Formula, Case, Theory, Remark, Result
graphite cut parallel to the (0001) plane, "one impact of a neutral 30 eV Ar atom, incident along the normal, aimed at a point 0.1 Å from the highest C atom, on a line that passes 0.10 Å from C at the top and 1.36 Å from C at the top, slab at 0 K, depths below the host's highest atom, negative above it", r²SCAN molecular dynamics, "one trajectory, not a mean", depth of the impinging particle after 67.8 fs of simulation time -1.07 Å; depth of the impinging particle after 83.1 fs of simulation time -1.75 Å; depth of the impinging particle after 95.7 fs of simulation time -2.40 Å; depth of the impinging particle after 108 fs of simulation time -3.05 Å
bare W(100), "one impact of a neutral 25 eV He atom, incident along the normal, on a line that passes 1.27 Å from W at the top and 1.01 Å from W 1.5 Å below the top, slab at 0 K, depths below the host's highest atom, negative above it", r²SCAN molecular dynamics, "one trajectory, not a mean", depth of the impinging particle after 0.4 fs of simulation time -3.27 Å; depth of the impinging particle after 2.2 fs of simulation time -2.62 Å; depth of the impinging particle after 4.1 fs of simulation time -1.97 Å; depth of the impinging particle after 6 fs of simulation time -1.32 Å; depth of the impinging particle after 8 fs of simulation time -0.68 Å; depth of the impinging particle after 10.1 fs of simulation time -0.04 Å